Simulation summary

At the Boltzmann equation in r2SCAN+U level, delafossite CuCoO₂ (temperature: 300) shows an average lattice thermal conductivity at room temperature (r2SCAN+U) of 115.1 W/m-K, a lattice thermal conductivity along the least conductive direction at room temperature (BTE, r2SCAN+U) of 106.55 W/m-K, a ratio of κ_ph along the most conductive direction to that along the least conductive (300 K, Boltzmann equation, r²SCAN+U) of 1.12, an average phonon linewidth-to-frequency ratio at room temperature from the Boltzmann transport equation with r2SCAN+U of 1.45 % and a κ_C/(κ_P + κ_C) at room temperature (r2SCAN+U phonon BTE) of 0.07 %.
According to Boltzmann equation in r2SCAN+U, BiMnAuO₅ (Pbam) (temperature: 300) (remark: without scattering by spins) has an average lattice thermal conductivity at room temperature (r2SCAN+U) of 4.30 W/m-K, a lattice thermal conductivity along the least conductive direction at room temperature (BTE, r2SCAN+U) of 2.59 W/m-K and a ratio of κ_ph along the most conductive direction to that along the least conductive (300 K, Boltzmann equation, r²SCAN+U) of 2.09.
At the Boltzmann equation in r2SCAN+U level, Mg₄VO₅ (I4/m) (temperature: 300) (remark: without scattering by spins) shows an average lattice thermal conductivity at room temperature (r2SCAN+U) of 33.3 W/m-K, a lattice thermal conductivity along the least conductive direction at room temperature (BTE, r2SCAN+U) of 32.99 W/m-K and a ratio of κ_ph along the most conductive direction to that along the least conductive (300 K, Boltzmann equation, r²SCAN+U) of 1.03.
According to Boltzmann equation in r2SCAN+U, CuBO2 (I-42d) (temperature: 300) has an average lattice thermal conductivity at room temperature (r2SCAN+U) of 10.5 W/m-K, a lattice thermal conductivity along the least conductive direction at room temperature (BTE, r2SCAN+U) of 10.20 W/m-K, a ratio of κ_ph along the most conductive direction to that along the least conductive (300 K, Boltzmann equation, r²SCAN+U) of 1.09, an average phonon linewidth-to-frequency ratio at room temperature from the Boltzmann transport equation with r2SCAN+U of 2.64 % and a κ_C/(κ_P + κ_C) at room temperature (r2SCAN+U phonon BTE) of 4.95 %.